Computed values

r2SCAN with semicore states gives an O atom (bonded to 2 Ga and 2 Zn at 1.87 to 2.37 Å) in amorphous Ga-Zn-O with Ga:Zn = 2:1 (defect-free, melt-quenched sample 8) (remark: such values missed their lab check; a learned potential made the glass) a ¹⁷O NMR quadrupolar coupling parameter C_Q of 4.04 MHz.

TASK predicts that lithium interstitial close to the SiO2/Si3N4 interface (3.2 Å into the amorphous SiO2 from interface 2, bonded to 3 O at charge +1) (remark: one site in one model; shallow levels aren't counted) has a charge state stable throughout the band gap of amorphous Si3N4 of 1 e.

ωB97M-V/SMD//B3LYP-D4 predicts that the aqueous cleavage of the Si-N bond of Si(CH3)2(NH2)-NHSiH3 (a cluster model of SiCN) by F⁻ with NH4⁺ (3 further explicit waters, etchant at 1 mol/L, its parts already together, an alternative to the lowest path found, associative path) (remark: this method missed its lab check; ωB97M-V's Si-N barriers are far below those from measured etch rates) has a Δ‡G at 25 °C (greatest increase from the reactants or any preceding local minimum) of 79.3 kJ/mol.

r2SCAN predicts that an O atom (bonded to 2 Ga and 1 Zn; 2.39 Å from the defect) at an O vacancy (charge +2; the missing O was bonded to 2 Ga and 1 Zn; nearest metals Zn at 2.1 Å, Ga at 2.4 Å, Ga at 2.6 Å, Ga at 2.9 Å and Ga at 3.2 Å) in amorphous Ga-Zn-O with Ga:Zn = 5:1 (remark: such values missed their lab check; a learned potential made the glass) has a ¹⁷O NMR quadrupolar coupling parameter C_Q of 6.76 MHz and an electric-field-gradient (EFG) asymmetry η of 0.22.

r2SCAN predicts that Bi-doped Σ19 (116)[1-10] symmetric tilt grain boundary in bcc Mo (1 solute atom per 0.61 nm²) (remark: only its sign was checked against measurements) has a Rice-Wang change in work of separation per solute atom, solute at its most stable site on either fracture surface (negative if embrittling) of -2.70 eV and a Δ(2γ_int), solute at its most stable site on either fracture surface of -0.71 J m-2.

r2SCAN gives Hf diffusion along the symmetric tilt grain boundary of hcp Ru with boundary plane (11-21) and tilt axis [1-100] (remark: this method missed its lab check) a segregation energy relative to the most stable site in bulk Ru (negative = favourable) of -0.50 eV.

TASK on r2SCAN geometries predicts that InAs (F-43m) with Sn on 6.25% of the As sites (1.1×10²¹ cm⁻³) (periodic array of neutral dopants, at the undoped r2SCAN+rVV10 lattice, no spin-orbit coupling) (remark: not checked against measurements) has a penetration of the Fermi level into the valence band of the impurity-free host with as many holes in a uniform negative background of 0.290 eV.

RPBE//rev-vdW-DF2 gives the reaction AlH(CH3)2* → Al(CH3)2* + H* on Al-terminated RuAl(100) precovered with 16.7 O per nm² (1.07 nm² cell) (remark: the layer has a lower arrangement that the search missed; the surface itself rearranges; the layer rearranges into a lower form than its reference; only an estimate, as no saddle converged; it binds differently on the clean surface) a ΔETS relative to the clean surface (gas-phase reference for both) of -0.90 eV.

r2SCAN+rVV10 gives the band of the antisymmetric C-H stretch of CH3 bonded to N (the higher in wavenumber of 2 such; 3 modes per cell) at the reacting site after the step O-H* + Hf(NMe2)4 → O-Hf(NMe2)3* + HNMe2 on Si0.5Ge0.5(100) dimer row with OH on Si and H on Ge in every dimer, alternating side to side (1.2 nm² surface cell) (remark: not checked against measurements; one random arrangement of the alloy; the product may have lower forms) an infrared intensity I⊥ (per cell, field perpendicular to the surface plane) of 6.9 km/mol.

PBEsol on r2SCAN+rVV10 geometries predicts that a free-standing (100) film of 6 cation layers cut from antipolar orthorhombic (Pbca) HfO2 (indexed on a 10.0 × 5.2 × 5.0 Å cell, at -3% biaxial strain, bare) (remark: not checked against measurements; it may have no barrier to the lower form; only metastable) has an absolute difference in E_vac between the top and bottom surfaces of 0.04 eV.

one-shot HSE06 on r2SCAN+rVV10 orbitals and geometries gives a free-standing (-111) film of 6 cation layers cut from monoclinic (P21/c) Hf0.5Zr0.5O2 (Hf and Zr in alternate planes, with 2 H2O taken up on each face, doped with 2 N for O and 1 O vacancy per 44 Å² cell, dopants in the second cation layer at the face with the higher vacuum level before doping) (remark: not checked against measurements; sensitive to the arrangement of H; the k-mesh can miss a band edge) an ionisation potential at the surface with the higher vacuum level before doping of 7.07 eV, an ionisation potential at the surface with the lower vacuum level before doping of 6.82 eV, an EA of the face with the higher vacuum level before doping of 2.56 eV, an electron affinity at the face with the lower pre-doping vacuum level of 2.31 eV and a calculated band gap (counting any surface states) of 4.5 eV.

r2SCAN+rVV10 predicts that Hf(NMe2)4 adsorbed on GaN(0001), with three Cl for every four top Ga atoms (coverage 0.95 per nm², intact) (remark: the gap nearly closes, so it's sensitive to the cell and method; the slab has an unscreened polarization field) has a smallest interatomic distance between non-bonded adsorbate Hf and surface Cl atoms of 4.26 Å and a largest adsorption-induced change in Hf-N bond length of 0.024 Å.

B3LYP-D4/C-PCM gives TS3 for Si–O cleavage by H3PO4 in the SiO2 cluster model Si(OH)3-OSi(OH)3 in aqueous solution (2 further explicit waters, etchant at 1 mol/L, associative path; at this point: Si-O breaks) a d(Si–O) for the bond to the leaving group of 2.309 Å and an imaginary frequency (absolute value) of 117 cm-1.

DD-PBE0 on HSE06 geometries gives vanadium replacing Al in alpha-Al2O3 (charge +1, spin 1/2, about C1 symmetry, nucleus: Al with 6 O at 1.85 to 1.96 Å, 3.28 Å from the atom with the most spin) (remark: the isotropic part lacks core polarization) a ²⁷Al Fermi contact coupling A_iso of 9.14 MHz and a ²⁷Al anisotropic hyperfine constant b (A∥ = a + 2b) of 1.12 MHz.

HSE06 gives interstitial ruthenium within the layer of free-standing single-layer 2H-MoS2 (remark: the same atoms are lower as another defect; a hybrid suits the metal reservoir poorly; not checked against measurements) a charge-neutral formation energy, hcp Ru reference of 4.70 eV.

PBEsol on r2SCAN geometries predicts that vacancy-mediated Fe diffusion in ZrC (Fm-3m) (replacing zirconium, with a zirconium-site vacancy as its partner) (remark: the same calculation in r2SCAN missed its lab check; a lower path may be missing) has an Ea for diffusion at constant cv of 2.31 eV.